Computed values

isolated Fe⁰–Zr⁰ atom pair, lowest state found, φ defined by V(r) = (Z_1Z_2e²/4πε_0r)φ(r) / scalar-relativistic r2SCAN (remark: not checked against measurements; r2SCAN's free Zr atom has a configuration that isn't the lowest in CCSD(T)) / interatomic screening function at 0.9 Å separation: 0.00980 / interatomic screening function at 1 Å separation: 0.00625 / interatomic screening function at 1.1 Å separation: 0.00392 / interatomic screening function at 1.2 Å separation: 0.00235 / interatomic screening function at 1.3 Å separation: 0.00129 / interatomic screening function at 1.4 Å separation: 0.000582
gas-phase dissociative electron attachment e⁻ + TaCl(OMe) → Ta(OMe)⁻ + Cl / PBE0-D3(BJ)//ωB97X-D3(BJ) (remark: not checked against measurements; a ground state's spin is unsure) / Eth (thermochemical, 0 K): 5.00 eV
gaseous AsHBr2, name: dibromoarsine / ωB97M-V//ωB97X-D3(BJ) / As 4p contribution to the orbital occupied by the extra electron at the optimized anion geometry: 75 % / Br 4p contribution to the orbital occupied by the extra electron at the optimized anion geometry: 24 % / RMS orbital radius of the additional electron in the relaxed negative ion: 1.9 Å
crystalline Zr(C₅H₅)₂Cl₂, P1̄ molecular crystal with 4 formula units in the primitive unit cell / r2SCAN+rVV10//rev-vdW-DF2 (remark: the same calculation in rev-vdW-DF2 missed its lab check on differences between like compounds) / static energy of sublimation ΔE_sub, phonons and molecular vibrations excluded: 116.1 kJ/mol / enthalpy of sublimation at 298 K: 110.8 kJ/mol
H2O impurity (one molecule, intact or as two OH) in amorphous 1:3:2 In-Ga-Zn oxide, at a site beside a void where it rests at charge 0 as two hydroxyls, with O bonded to Ga at 1.94 Å, In at 2.32 Å, and O bonded to Ga at 1.89 Å, In at 2.17 Å / r2SCAN (remark: a learned potential made the glass; not checked against measurements, and a related check on crystals missed; one site in one model) / relative energy of the two-OH form (intact molecule taken as zero): -0.16 eV
amorphous InGaZnO₄ with a low mass density of 4.75 g cm⁻³, Ga atom (neighbours O at 1.85, 1.87 and 1.89 Å; H at 1.63 Å; nearest metal Ga at 2.81 Å; 1.63 Å from the defect) at an O vacancy holding one H (charge +1; as H on metal; the missing O was bonded to 1 Ga and 2 Zn; nearest metals Ga at 1.8 Å, Zn at 2.1 Å, Zn at 2.8 Å, In at 3.1 Å and Ga at 3.7 Å) / HSE06 on r2SCAN geometries (remark: such values missed their lab check; a learned potential made the glass; the sign means little, as η is near 1) / C_Q(⁷¹Ga): 18.5 MHz / asymmetry parameter of the nuclear quadrupole interaction: 0.92
4H-SiC (space group P63mc), P on C's site next to interstitial H, 4H polytype, charge +1, spin 1/2, on the hexagonal site of C, about Cs symmetry, nucleus: H with 1 P at 1.72 Å and 1 Si at 1.95 Å, part of the defect and with the most spin / PBEsol on HSE06 geometries (remark: this charge is never the stable one) / isotropic component of the ¹H hyperfine tensor: 650 MHz / T(¹H) (A∥ = A_iso + 2T): 2.13 MHz / net unpaired spin inside the atomic Voronoi polyhedron: 0.321 electrons
Nb (space group Im3̄m), free-standing 1.16 nm thick (100) film, number of atomic layers N = 7 / RPBE on rescaled r2SCAN geometries (remark: this method missed its lab check on elements' work functions) / WF: 3.36 eV
gaseous GaMe3(NCMe)⁺, doublet, cation of: (acetonitrile)trimethylgallium / ωB97X-D3(BJ) / largest C–Ga–N bond angle: 104 deg
elementary step cyclo[CH(SiI₂)CHCHCHCH]* → cyclo[CH(SiI)CHCHCHCH]* + I* on the Ni/Si-terminated NiSi(111) surface / r2SCAN+rVV10//rev-vdW-DF2 (remark: not checked against measurements) / reaction energy with each species adsorbed separately: -0.44 eV
alpha-Al₂O₃, Ge at the Al position, defects of charge +1 at 1×10²⁰ cm⁻³, no scattering by free electrons or holes, mean over crystal directions / HSE06 (partly with r2SCAN force constants) + T-matrix and Boltzmann transport (remark: the same calculation in r2SCAN missed its lab check on dopants that give free carriers; the defect's scattering is probably a little low) / κ_lat at 300 K with the defect modeled as a pure force-constant perturbation: 36.4 W m-1 K-1
gaseous RuOF / PBE0-D3(BJ) (remark: a ground state's spin is unsure) / energy of the quartet relative to the doublet: 9.2 kJ/mol
cleavage of the Si–Si bond in the Si cluster model Si(OH)₃-SiH₃ by HF in water, 4 additional explicit waters, etchant concentration 1 mol/L, associative mechanism, alternative to the lowest-energy path located / ωB97M-V/C-PCM//B3LYP-D4 (remark: this method missed its lab check) / ΔG‡(25 °C, largest rise from reactants or any earlier minimum): 76.4 kJ/mol
isolated H⁰–Cs⁰ atom pair, lowest state found, φ defined by V(r) = (Z_1Z_2e²/4πε_0r)φ(r) / scalar-relativistic r2SCAN (remark: not checked against measurements) / interatomic screening function at 0.25 Å separation: 0.232 / interatomic screening function at 0.3 Å separation: 0.188 / interatomic screening function at 0.35 Å separation: 0.154 / interatomic screening function at 0.4 Å separation: 0.128 / interatomic screening function at 0.45 Å separation: 0.108 / interatomic screening function at 0.5 Å separation: 0.0929
near-interface C dangling bond backed by three Si, SiO₂ on the polar faces of 4H-SiC, model 2, 0.9 Å from the SiO₂/4H-SiC(0001̄) C-face interface (interface 2), on the 4H-SiC side / HSE06 (remark: one site in one model; one charge is only metastable; this method failed its lab check) / trap energy ET − EV for the +1/0 transition, with EV of 4H-SiC: -0.25 eV
elementary step OSiO* + * → SiO* + O* on RuAl(100) with Al termination / r2SCAN+rVV10//rev-vdW-DF2 (remark: the same calculation in rev-vdW-DF2 missed its lab check) / ETS − EIS, with the adsorbed reactant as initial state: 1.54 eV